We ran r2SCAN+rVV10 on Tl(0001)/In₂O₃(0001) (corundum structure) (remark: this method failed a lab check: a work of adhesion's change between two substrates) and found that its wetting angle is 23 °.
We ran r2SCAN+rVV10 on Cr(110) on Al-ended Ta2AlC(0001) (211 MAX structure) and found that its wetting angle is 69 °.
When Zn(0001)/N-terminated Ta₂N(0001) (ε-Fe2N type) is calculated with r2SCAN+rVV10, the wetting angle is 36 °.